Calculated properties

Cs$_6$SbTe$_5$O$_{11}$F$_7$ in P$\bar{1}$ by r2SCAN+rVV10 => crystallographic density D$_x$ 4.82 g/cc, energy relative to the most stable decomposition products 21 meV atom⁻¹, cohesive energy 3.85 eV/atom
CuRhO$_2$ (copper rhodium oxide) in P6$_3$/mmc by r2SCAN+U => crystallographic density D$_x$ 7.02 g/cc, energy relative to the most stable decomposition products -49 meV atom⁻¹
R-Nb$_2$O$_5$ in C2/m by r²SCAN => crystallographic density D$_x$ 4.50 g/cc, energy relative to the most stable decomposition products 8 meV atom⁻¹, cohesive energy 6.75 eV/atom [experimental value: Nb2O5 (phase not stated): density = 4.5 g/cm³, cohesive energy = 6.85 eV per atom (atomization enthalpy at 298 K, from measured heats, thermochemical cycle)]
KIn$_5$Sb$_5$ (potassium indium antimonide) in R$\bar{3}$m by r2SCAN+rVV10 => crystallographic density D$_x$ 4.99 g/cc, energy relative to the most stable decomposition products 54 meV atom⁻¹, cohesive energy 2.79 eV/atom, electronic DOS g(E$_F$) 0.14 per eV per atom
La$_6$C$_2$As$_5$H$_6$ in R$\bar{3}$m by r2SCAN+D4 => crystallographic density D$_x$ 5.30 g/cc, energy relative to the most stable decomposition products 121 meV atom⁻¹, electronic DOS g(E$_F$) 0.16 per eV per atom
LaPd$_5$Cu$_2$ intermetallic in I4/mmm by r²SCAN => crystallographic density D$_x$ 10.41 g/cc, energy relative to the most stable decomposition products 20 meV atom⁻¹, cohesive energy 4.49 eV/atom, electronic DOS g(E$_F$) 0.26 per eV per atom
CoNiBeB (cobalt nickel beryllium boride) in F$\bar{4}$3m by r²SCAN => crystallographic density D$_x$ 7.12 g/cc, energy relative to the most stable decomposition products 131 meV atom⁻¹, cohesive energy 5.09 eV/atom, electronic DOS g(E$_F$) 0.25 per eV per atom
RbNa$_2$Al$_4$Ti$_6$N$_{13}$ in P$\bar{3}$m1 by r²SCAN => crystallographic density D$_x$ 4.11 g/cc, energy relative to the most stable decomposition products 58 meV atom⁻¹, cohesive energy 5.59 eV/atom